Calculated properties

Within rVV10, OsO2 in P42/mnm is found to have a magnetic moment of 0.0 μB per atom.
Within PBE, cubic Laves phase TaCo2 is found to have a magnetic moment of 0.2 μB per atom.
Within vdW-DF-cx, double perovskite Cs2NaFeCl6 in Fm-3m, no. 225 (remark: in its own antiferromagnetic order) is found to have a magnetic moment of 0.0 μB per atom.
Within PBEsol, Cr3C2 in Pnma, no. 62 is found to have a magnetic moment of 0.0 μB per atom.